First-principles data

WTi2Al3 in Amm2, orthorhombic; GGA-PBEsol; N(E) within ~0.4 eV of E_F 0.736 states/eV per atom
Pd5S in P-1, triclinic; GGA-PBEsol; N(E) within ~0.4 eV of E_F 0.864 states/eV per atom; arithmetic mean of the Voigt and Reuss shear moduli 45.94 GPa; aggregate Young's modulus Y (VRH) 127.0 GPa; polycrystalline Poisson's ratio ν (Hill average) 0.382; isotropic aggregate V_P 4.720 km/s; transverse elastic wave velocity in the polycrystal 2.060 km/s
Nb6MoRu in I4/mmm, tetragonal, (100) facet, 6.8 Å thick film; r²SCAN; electron work function 4.51 eV
ScRhGe in P-62m; r²SCAN; mean atomic volume 16.4 Å³/atom
PdNi2Se2 in C2/m, Pt substituting for Ni, 1 in 16; PET-OMat-S (machine-learned potential); substitution energy E_sub 0.48 eV
Fe7Co2 in P-3m1, trigonal, (10-10) facet, 3.4 Å thick film; GGA-PBEsol; largest atomic spin magnetic moment 2.832 μB
MnAl in Pm-3m, cubic, Au dopant on a Mn site, 1 out of 16; r²SCAN; N(E) within ~0.4 eV of E_F 0.489 states/eV per atom; DOS spin polarization near E_F -40.52 %; net μ_spin per cell 48.58 μB; largest atomic spin magnetic moment 3.469 μB
CoGa2 in Fddd, orthorhombic; r²SCAN; lattice parameter along the a axis 4.727 Å; cell length b 8.793 Å; lattice parameter c 16.20 Å
Fe2Ir5Ni2 in C2/m, monoclinic, (100) facet, 10.5 Å thick film; HISS (remark: not the ground state); magnetic moment 1.31 μ_B/atom
YAuSi in P6_3/mmc, hexagonal, neutral Si-site vacancy, 24-site supercell, all Δμ = 0 relative to the elemental phases; HSE (remark: doubtful: it includes the strain energy of another functional's geometry); formation energy E_f 2.08 eV
ScZrTiNbC4 in Imma, orthorhombic; HSE; theoretical E_gap 0.00 eV
BaPdIn in C2/m, monoclinic, (010) facet, 7.1 Å thick film; LDA; electron work function 2.60 eV